{"formula": "CaAl₂", "sg": "Fd-3m", "case": "0.2 at.% excess Ca", "xc": "PBEsol + dilute-defect thermodynamics", "remark": "the same calculation in r2SCAN missed its lab check on diffusion in compounds", "effective activation energy for Al vacancy-mediated diffusion at 300 °C (formation + migration) [eV]": 1.55, "effective activation energy for Ca vacancy-mediated diffusion at 300 °C (formation + migration) [eV]": 3.43, "Arrhenius activation energy of Al antisite-vacancy pair diffusion at 300 °C, including defect formation and migration [eV]": 6.72, "Arrhenius activation energy of Ca antisite-vacancy pair diffusion at 300 °C, including defect formation and migration [eV]": 1.51, "Q_eff for diffusion via divacancies at 300 °C, E_f + Em [eV]": 4.07, "Arrhenius activation energy of diffusion by Al interstitials at 300 °C, including defect formation and migration [eV]": 3.64}
{"formula": "SiI3CH3 adsorbed on Si-terminated ZrSi2(021) (axes c < a < b)", "xc": "rev-vdW-DF2", "remark": "this method missed its lab check", "adsorption energy E_ads (negative = bound) [eV]": -0.81, "formation energy w.r.t. CH₄(g) + SiH₄(g) + HI(g) + H₂(g) [eV]": -2.77}
{"formula": "gas-phase reaction TiH4 + H2O → TiH3(OH) + H2", "xc": "PBE0-D3(BJ)", "remark": "not checked against measurements", "ΔH(298 K) of reaction [kJ/mol]": -192.9, "ΔS of reaction at T = 298 K and p = 1 bar [J/(mol K)]": 3}
{"formula": "2H-molybdenum disulfide", "sg": "P6₃/mmc", "case": "arsenic at the molybdenum position", "xc": "HSE06 hybrid DFT", "remark": "this method missed its lab check", "highest stable defect charge state [e]": 0.00}